Ca2AlNbO6 [Fm-3m] by DFT-r2SCAN => highest Γ-point phonon frequency of the simulation cell 907.7 1/cm
Mg2Zr3In3 [C222] by MACE-MPA-0 (machine-learned potential) => highest Γ-point phonon frequency of the simulation cell 246.5 1/cm